Formula  System  Functional  Remark  Result
initially bare Si(100), with buckled dimers (p(2×2)), after adding 10.2 Cl per nm²  one impact of a neutral 15 eV Ar atom, incident along the normal, aimed at a point 0.1 Å from the middle of the widest gap between the top atoms, on a line that passes 0.29 Å from Cl 1.1 Å below the top and 0.60 Å from Si 3.0 Å below the top, slab at 0 K  r2SCAN molecular dynamics  one trajectory, not a mean  kinetic energy of the atoms that stay (at the run's end, after 495 fs) 3.23 eV; gain in potential energy (at the run's end, after 495 fs) 6.65 eV; energy carried off by the damping that stands for the surrounding solid (at the run's end, after 495 fs) 4.60 eV
α-quartz SiO2(0001) with 9.7 geminal silanols per nm², after adding 2.8 HF per nm²  one impact of a neutral 25 eV Ar atom, incident along the normal, on a line that passes 1.49 Å from H 2.4 Å above the top and 1.65 Å from O 1.6 Å above the top, slab at 0 K  r2SCAN molecular dynamics  the total energy wasn't well conserved; one trajectory, not a mean  kinetic energy of the atoms that stay (at the run's end, after 387 fs) 5.31 eV; gain in potential energy (at the run's end, after 387 fs) 8.22 eV; energy carried off by the damping that stands for the surrounding solid (at the run's end, after 387 fs) 11.61 eV
m-HfO$_2$($\bar{1}$11) fluorinated to 18.3 F atoms/nm²  one impact of a neutral 25 eV Ar atom, incident at 55° from the normal, on a line that passes 1.61 Å from F 1.2 Å above the top and 1.79 Å from F 0.3 Å above the top, slab at 0 K  r2SCAN molecular dynamics  one trajectory, not a mean  kinetic energy of the atoms that stay (at the run's end, after 196 fs) 8.27 eV; gain in potential energy (at the run's end, after 196 fs) 7.58 eV; energy carried off by the damping that stands for the surrounding solid (at the run's end, after 196 fs) 3.49 eV
bare TiN(100) surface  one impact of a neutral 35 eV Ar atom, incident along the normal, aimed at a point 0.1 Å from the highest Ti atom, on a line that passes 0.10 Å from Ti 0.2 Å below the top and 0.10 Å from N 2.2 Å below the top, slab at 0 K  r2SCAN molecular dynamics  one trajectory, not a mean  kinetic energy of the atoms that stay (at the run's end, after 471 fs) 6.06 eV; gain in potential energy (at the run's end, after 471 fs) 6.55 eV; energy carried off by the damping that stands for the surrounding solid (at the run's end, after 471 fs) 18.36 eV